{"compound": "Pb4SnTe5", "space_group": "Immm, orthorhombic", "method": "DFT (PBEsol)", "lowest Γ-point phonon frequency excluding acoustic modes (imaginary reported as negative) [cm⁻¹]": 27.83}
{"compound": "TlF3", "space_group": "Pnma, orthorhombic", "system": "(010) slab, 10.6-Å-thick slab", "method": "hybrid DFT (HSE06)", "computed band gap [eV]": 3.57}
{"compound": "Ga3AlN4", "space_group": "R3m", "system": "C substituting for N (site 4 of 4), 1 in 16", "method": "DFT (LDA)", "remark": "doubtful: the moment doesn't fit the electron count, so bands are partly filled on this k-mesh", "total spin magnetic moment of the cell [μ_B]": 0.638, "largest single-site spin moment (m_max) [μ_B]": 0.329}
{"compound": "Sr2LaTe3", "system": "film, in (11-20) orientation,, approximately 9 Å thick, {110} in cubic notation, with calcium replacing the outermost strontium", "method": "DFT (r2SCAN)", "N(E) within ~0.2 eV of EF [states/eV per atom]": 0.369}
{"compound": "WFePt2", "space_group": "P4/mmm, tetragonal", "system": "Hf replacing W, substitution level 1/8", "method": "DFT (PBEsol)", "N(E) within ~0.4 eV of EF [states/eV per atom]": 0.689, "electron spin polarization in an energy window around EF [%]": -26.70, "total spin magnetic moment of the cell [μ_B]": 26.48, "largest single-site spin moment (m_max) [μ_B]": 2.992}
{"compound": "SrCaGe2N2", "space_group": "P21/m, monoclinic", "method": "DFT (r2SCAN)", "N(E) within ~0.4 eV of EF [states/eV per atom]": 0.178}
{"compound": "Ag3La2GaO6", "space_group": "C2/m", "method": "SevenNet-0 (machine-learned potential)", "remark": "doubtful: the cell and its end members may not have kept one structure", "excess enthalpy over a mechanical mixture of R-3m AgGaO2 and R-3m AgLaO2 [meV atom⁻¹]": 88.44}
{"compound": "Nb4C2SiGe", "space_group": "P-6m2, hexagonal", "system": "(11-20) slab, 8.0-Å-thick slab", "method": "DFT (PBEsol)", "computed band gap [eV]": 0.00}
{"compound": "trirutile MgTa2O6", "system": "Sb replacing Mg, substitution level 1/4", "method": "DFT (r2SCAN)", "cell length a [Å]": 4.769, "c-axis length [Å]": 9.327, "average bond length at the dopant site (6 nearest neighbors) [Å]": 2.216, "ΔV_atom/V_atom [%]": 3.408}
{"compound": "Hf3Zn2", "space_group": "P4/mmm, tetragonal", "system": "(101) slab, 6.3-Å-thick slab", "method": "DFT (PBEsol)", "N(E) within ~0.2 eV of EF [states/eV per atom]": 1.111}
{"compound": "BeCd3S2Te2", "space_group": "R3m", "system": "(11-20) surface, 10.5 Å film", "method": "hybrid DFT (HSE06)", "electron affinity χ [eV]": 3.75}
{"compound": "Cs2TeO3", "space_group": "P3, trigonal", "system": "Ga replacing Te, substitution level 1/6", "method": "DFT (r2SCAN)", "computed max. energy gap near EF [eV]": 3.542, "computed electronic gap between occupied and empty levels [eV]": 0.300}
{"compound": "Al4TiGeO10", "space_group": "Amm2, orthorhombic", "system": "Si replacing Al (site 2 of 2), x_Si = 8.33%", "method": "DFT (PBEsol)", "computed max. energy gap near EF [eV]": 3.429, "computed electronic gap between occupied and empty levels [eV]": 0.046}
{"compound": "MgGa2Al2", "space_group": "I4/mmm, tetragonal", "system": "(100) slab, 10.3-Å-thick slab", "method": "HISS", "computed band gap [eV]": 0.00}
{"compound": "Hf3P", "space_group": "Cmcm, orthorhombic", "method": "PET-MAD-S 1.6 (machine-learned potential)", "remark": "without LO-TO splitting", "highest optical phonon frequency at Γ [cm⁻¹]": 318}
{"compound": "HfZrAsP", "space_group": "R3m, rhombohedral", "method": "hybrid DFT (HSE06)", "computed band gap [eV]": 0.00}
{"compound": "VAu4", "space_group": "Fmmm, orthorhombic", "system": "neutral Au vacancy (next to 12 Au), 30-atom cell, V-rich growth conditions", "method": "r2SCAN+D3(BJ)-ATM", "remark": "doubtful: it includes the strain energy of another functional's geometry", "ΔEf [eV]": 0.60}
{"compound": "Sr3In4Al2", "space_group": "C2/m, monoclinic", "method": "DFT (r2SCAN)", "N(E) within ~0.2 eV of EF [states/eV per atom]": 0.373}
{"compound": "Y5S6", "space_group": "C2/m, monoclinic", "system": "(010) slab, 5.8-Å-thick slab", "method": "DFT (PBEsol)", "work function Φ [eV]": 3.00}
{"compound": "Y2ScIn2", "space_group": "P4/mbm, tetragonal", "method": "r2SCAN+D3(BJ)", "mean atomic volume [Å^3/atom]": 27.0}
{"compound": "InGaSSe2", "space_group": "R3m, rhombohedral", "system": "free-standing 2D crystal, 2L", "method": "PET-OMat-S+D3(BJ) (machine-learned potential)", "cleaving energy [J/m²]": 0.42}
{"compound": "BaSrAgCuO4", "space_group": "Pmmm, orthorhombic", "method": "DFT (PBEsol)", "density [g/cm3]": 6.538, "average nearest-neighbor distance ⟨dNN⟩ [Å]": 2.145, "cell length a [Å]": 3.526, "cell parameter along the b axis [Å]": 5.721, "c-axis length [Å]": 5.795, "average distance from Sr to its 8 nearest neighbors [Å]": 2.645}
{"compound": "Sr2SiO4", "space_group": "Fddd", "method": "AM05", "remark": "doubtful", "hole effective mass (harmonic mean over directions) [m₀]": 2.157}
{"compound": "TaCo3", "space_group": "I4/mmm, tetragonal", "method": "DFT (PBEsol)", "formation enthalpy [eV/atom]": -0.22}